First-principles data

| Crystal | Symmetry | Case | Functional | Remark | Result |
|---|---|---|---|---|---|
| Ba2 O6 Pb1 Sn1 | C2/m | - | HSE | doubtful: the cell and its end members may not have kept one structure | mixing energy relative to BaPbO₃ and BaSnO₃ in the Imma structure 8.514 meV/atom |
| CdAlSiN3 | P21 | - | r2SCAN+rVV10 | - | directionally averaged hole effective mass (harmonic mean) 1.116 m₀ |
| BaIrRhB2 | I-4m2 | - | r²SCAN | doubtful | ρλ product along [001] 46.80 10⁻¹⁶ Ω m² |
| OsPt5 | Cmmm | - | MACE-MPA-0 (machine-learned potential) | - | atomic volume 15.3 Å^3/atom |
| C5 Cr1 Si2 W2 | P3m1 | - | DFT-LDA | - | magnetic moment per atom 0.11 Bohr magnetons per atom |
| Al1 As3 Ga1 In2 P1 | Cm | ε_biax = -1% in the (001) plane | HSE | - | longest In–X distance (X = first-shell neighbor) 2.652 angstrom; strain along the (001) plane normal 0.803 % |
| Ba1 Ra1 Se2 | R3̄m | - | GGA-PBEsol | - | C33 58.12 GPa; C44 30.30 GPa; Poisson's ratio (Hill) 0.267; polycrystalline longitudinal sound velocity 3.380 km/s; polycrystalline transverse sound velocity 1.906 km/s; θD from the mean sound velocity 189.9 K |
| Br1 Cl5 Li2 Sn2 | P1 | - | MACE-MPA-0 (machine-learned potential) | - | atomic volume 27.4 Å^3/atom |